Relaxed structures from a DFT study of Sc on Mg's site next to a vacancy of Mg in MgO (Fm-3m)

They can include metastable forms and reference structures, such as a clean host or a free molecule. Learned potentials proposed many of the starting structures, and made any amorphous part.

A periodic cell (Mg78O80Sc, charge -1), relaxed in HSEsol:
159
Lattice="4.1752 8.3503 -8.3503 8.3503 8.3503 4.1752 8.3503 -8.3503 4.1752" pbc="T T T"
Mg 4.183 8.355 -8.339
Mg 4.171 6.263 -6.265
O 6.261 6.252 -6.261
Mg 6.262 8.334 -6.261
Mg 8.284 10.5 -6.258
O 8.345 2.087 -4.175
Mg 10.439 2.085 -4.163
O 2.091 4.177 -4.178
Mg 4.178 4.172 -4.178
O 6.263 4.174 -4.174
Mg 8.348 4.173 -4.175
O 10.42 4.175 -4.19
O 4.172 6.259 -4.174
Mg 6.265 6.264 -4.174
O 8.346 6.26 -4.174
Mg 10.423 6.257 -4.167
O 12.529 6.26 -4.171
O 6.26 8.332 -4.161
O 10.437 8.348 -4.174
Mg 8.337 8.362 -4.184
Mg 12.504 8.372 -4.167
O 8.35 10.438 -4.175
Mg 10.422 10.45 -4.184
O 10.454 12.526 -4.161
Mg 12.525 12.527 -4.173
Mg 12.531 4.137 -4.117
O 8.349 -0.005 -2.086
Mg 10.445 0.007 -2.09
O 12.511 -0.018 -2.087
O 14.612 1.952 -2.091
O 2.089 2.077 -2.099
Mg 4.169 2.086 -2.08
O 6.262 2.086 -2.082
Mg 8.348 2.08 -2.085
O 10.42 2.074 -2.089
Mg 12.59 2.149 -2.084
O 4.185 4.177 -2.095
Mg 6.26 4.171 -2.079
O 8.343 4.175 -2.09
Mg 10.415 4.17 -2.083
O 12.386 4.183 -2.095
O 6.261 6.262 -2.08
Mg 8.347 6.269 -2.086
O 10.42 6.277 -2.089
O 14.612 6.399 -2.094
Mg 10.435 8.348 -2.087
O 8.348 8.353 -2.087
O 12.516 8.36 -2.09
Mg 14.612 8.392 -2.057
Mg 8.338 10.447 -2.098
O 10.435 10.437 -2.088
Mg 12.516 10.441 -2.086
O 14.612 10.445 -2.088
Mg 16.708 10.441 -2.082
Mg 10.424 12.524 -2.098
O 12.527 12.524 -2.083
Mg 14.612 12.527 -2.087
Mg 12.53 6.206 -2.05
Mg 16.695 6.206 -2.049
Mg 14.612 2.154 -0.066
Mg 12.59 4.172 -0.062
Mg 16.633 4.172 -0.062
Mg 6.257 -2.083 -0.001
O 8.353 -2.086 0.004
Mg 10.438 -2.083 -0.015
O 2.087 -0.017 -0.013
Mg 4.167 0.005 0.01
O 6.264 0.001 0.004
Mg 8.349 0.001 -0.003
O 10.438 -0.001 0.003
Mg 12.537 0.013 -0.013
O 4.175 2.086 -0.001
Mg 6.26 2.086 0.012
O 8.352 2.083 0.002
Mg 10.449 2.098 -0.013
O 12.523 2.087 0.001
O 6.28 4.175 -0.011
Mg 8.353 4.173 0.002
O 10.421 4.175 0.011
Mg 14.612 6.198 -0.036
Mg 6.275 6.256 0.01
O 8.351 6.265 0.001
Mg 10.44 6.254 0
O 12.525 6.265 0.002
O 16.7 6.265 0.002
Mg 18.787 6.255 0.001
O 10.438 8.347 0
Mg 12.529 8.344 0.001
Mg 16.695 8.343 0.001
O 18.787 8.349 0.001
Mg 8.352 8.352 0.001
O 14.612 8.362 0.011
Mg 10.436 10.428 -0.005
O 12.525 10.439 -0.001
Mg 14.611 10.44 0.012
Mg 2.087 2.123 0.066
Mg 4.169 4.137 0.059
O 14.611 4.18 0.135
Mg 10.439 -4.205 2.047
Mg 6.267 -4.178 2.093
O 8.343 -4.173 2.08
Mg 4.177 -2.087 2.088
O 6.266 -2.088 2.093
Mg 8.332 -2.094 2.069
O 10.439 -2.076 2.091
Mg 12.544 -2.093 2.068
O 4.187 -0.018 2.089
Mg 6.25 0.01 2.09
O 8.354 -0.009 2.094
Mg 10.442 0.015 2.071
O 12.522 -0.005 2.094
Mg 14.615 0.012 2.078
O 6.281 2.074 2.09
Mg 8.352 2.086 2.086
O 10.439 2.084 2.089
Mg 12.538 2.1 2.076
O 14.611 2.075 2.108
O 4.313 4.183 2.081
Mg 6.285 4.17 2.095
O 8.358 4.174 2.092
Mg 10.448 4.176 2.077
O 12.511 4.175 2.106
Mg 14.611 4.173 2.104
O 16.711 4.175 2.106
O 6.28 6.277 2.089
Mg 8.356 6.268 2.092
O 10.438 6.263 2.086
Mg 12.532 6.254 2.083
O 14.612 6.276 2.106
Mg 16.691 6.253 2.08
O 18.785 6.262 2.089
O 12.525 8.35 2.089
Mg 14.609 8.342 2.086
O 8.351 8.353 2.089
Mg 10.44 8.354 2.096
O 10.438 -4.168 4.041
O 8.35 -6.265 4.174
O 12.522 -2.09 4.179
O 10.438 -0.002 4.164
Mg 12.545 0.021 4.183
O 14.612 -0.006 4.178
O 8.355 2.087 4.177
Mg 10.44 2.1 4.17
O 12.522 2.087 4.18
Mg 14.618 2.087 4.177
O 16.701 2.085 4.178
O 10.435 4.174 4.179
Mg 12.524 4.177 4.175
O 14.61 4.175 4.185
Mg 16.698 4.172 4.172
O 8.353 6.26 4.177
Mg 10.439 6.263 4.171
O 12.525 6.26 4.18
Sc 10.438 -2.166 4.255
O 12.534 0.009 6.261
Mg 14.614 -0.004 6.271
O 14.615 2.086 6.265
Mg 16.708 2.088 6.271
O 12.522 4.174 6.262
